{"formula": "MgSnSb2", "sg": "I-42d", "xc": "r2SCAN+rVV10", "ΔEf [eV/atom]": -0.2}
{"formula": "BaMgCdTe₃", "sg": "Cmcm", "case": "(011) slab", "xc": "DFT-r2SCAN", "surface formation energy [J m⁻²]": 0.3}
{"formula": "Sc₂WO₆", "sg": "P321", "case": "H interstitial (Hᵢ)", "xc": "r2SCAN, against HSE06's band edges", "donor CTL below the CB minimum [eV]": 0.70, "trap depth of the deepest defect level, relative to the nearest band edge [eV]": 0.70, "formation energy of interstitial H⁺ with the Fermi level at the valence band maximum (H₂ gas reference) [eV]": -2.78}
{"formula": "Pd₇PtIn₂Al₂", "sg": "Pm", "case": "(001) slab", "xc": "r2SCAN+rVV10", "surface formation energy [J m⁻²]": 1.6}
{"formula": "NaGe10MoTe8Se4", "sg": "P3m1", "xc": "DFT-HSE06", "calculated energy gap [eV]": 0.7}
{"formula": "MoTeO₆", "sg": "P2₁", "xc": "r2SCAN+rVV10", "ΔEf [eV/atom]": -1.5}
{"formula": "Mo₂S₇", "sg": "P3m1", "xc": "r2SCAN+rVV10", "atomic volume [Å^3/atom]": 20}
{"formula": "dinickel orthosilicate", "sg": "Fd-3m", "measured": "density = 5.35 g/cm³ (spinel, 298 K, X-ray)", "xc": "B3LYP", "calculated Eg (direct) [eV]": 4.75, "crystallographic density Dx [g/cc]": 5.21, "energy above the convex hull of competing phases [meV per atom]": 30}
{"formula": "Ca₇CuZn₈O₁₆", "sg": "Pmn2₁", "xc": "r2SCANh", "atomic volume [Å^3/atom]": 12}
{"formula": "BiSbSe₂S", "sg": "C2/m", "xc": "r2SCAN+D4", "shear modulus [GPa]": 16, "E [GPa]": 41}
{"formula": "rubidium hydroxide", "sg": "Cmc2₁", "xc": "DFT-HSE06", "calculated Eg (direct) [eV]": 5.32, "calculated electronic band gap Eg with SOC included [eV]": 5.32}
{"formula": "Ni5Fe4S4", "sg": "I4/m", "xc": "a learned potential, on slabs that it relaxed and DFT didn't", "average surface energy of the equilibrium crystal shape from slabs relaxed with a machine-learned potential rather than DFT [J m⁻²]": 0.98, "area fraction of the dominant facet family in the Wulff shape (MLIP-relaxed slabs, no DFT relaxation) [%]": 49, "flatness of the equilibrium crystal shape from slabs relaxed with a machine-learning potential rather than DFT": 1, "elongation of the equilibrium crystal shape from slabs relaxed with a machine-learned potential rather than DFT": 1.38, "sphericity Ψ of the Wulff construction from slabs optimized with a machine-learned interatomic potential and not with DFT": 0.91}
{"formula": "Pt₂SnSb", "sg": "P-6m2", "case": "H interstitial (Hᵢ)", "xc": "DFT-r2SCAN", "Eb of one added H atom [eV]": -1.02, "ΔV on adding one H atom [Å³]": 8.8, "difference in total cell magnetic moment (with minus without one interstitial H atom) [Bohr magnetons]": 0.00}
{"formula": "Ba2PdH4", "sg": "I4/mmm", "case": "neutral Ba vacancy", "xc": "r2SCAN+rVV10", "vacancy-induced change in total magnetic moment [Bohr magnetons]": 0.00}
{"formula": "CaHf₂N₃", "sg": "Immm", "xc": "DFT-r2SCAN", "atomic volume [Å^3/atom]": 14}
{"formula": "LuNi", "sg": "Pnma", "xc": "r2SCAN, from the Fermi surface", "mean plasma frequency [eV]": 4.08}
{"formula": "Zr₈Os₁₃Si₃", "sg": "P-3m1", "xc": "DFT-r2SCAN", "atomic volume [Å^3/atom]": 16}
{"formula": "Na₂₂Sb₇S₃₁", "sg": "P1", "xc": "DFT-r2SCAN", "crystallographic density Dx [g/cc]": 2.63, "energy above the convex hull of competing phases [meV per atom]": 21, "atomisation energy per atom [eV/atom]": 3.11}
{"formula": "ScWOs", "sg": "Imma", "xc": "DFT-r2SCAN", "crystallographic density Dx [g/cc]": 13.32, "energy above the convex hull of competing phases [meV per atom]": 40, "atomisation energy per atom [eV/atom]": 6.97, "N(EF) [per eV per atom]": 0.74}
{"formula": "CsNi₂GeO₃(AsO₄)", "sg": "R-3", "xc": "r2SCAN+U+rVV10", "ΔEf [eV/atom]": -1.6}
{"formula": "LiBaSr₂CuSc₂O₅Te₂", "sg": "I-4m2", "xc": "DFT-r2SCAN", "shear modulus [GPa]": 52, "E [GPa]": 128}
{"formula": "TiRuCl7", "sg": "Pnn2", "xc": "DFT-r2SCAN", "crystallographic density Dx [g/cc]": 2.80, "energy above the convex hull of competing phases [meV per atom]": 64, "atomisation energy per atom [eV/atom]": 3.53}
{"formula": "AgCd₂AlO₄", "sg": "I-42m", "case": "(101) slab", "xc": "DFT-r2SCAN", "surface formation energy [J m⁻²]": 1.0}
{"formula": "YCo₁₄Ni₆Al₂B₆", "sg": "R3m", "xc": "DFT-r2SCAN", "atomic volume [Å^3/atom]": 10}